DFT results

compound  symmetry  system  theory  remark  highest power factor over relaxation time (300 K) [×10¹⁰ W/(m K² s)]  highest power factor over relaxation time (600 K) [×10¹⁰ W/(m K² s)]  highest power factor over relaxation time (900 K) [×10¹⁰ W/(m K² s)]
orthorhombic Hf3PN6  No. 36  electron carriers  r2SCAN+SOC  The undoped crystal's own electrons and holes change the coefficient by 10 μV/K or more up to 10²¹ per cm³ at 300 K, up to 10²¹ at 600 K and up to 10²¹ at 900 K, and the second set's often at heavier doping and lower temperature too. Those values, of which some even have their sign reversed, hang on the overlap, and on giving electrons and holes the same relaxation time. r2SCAN can close a real gap. HSE06 gives these bands no gap  0.025  0.071  0.15